{"formula": "Ga2PSb", "sg": "C2/m, no. 12", "xc": "PBEsol", "remark": "without LO-TO splitting", "top optical phonon [cm-1]": 194}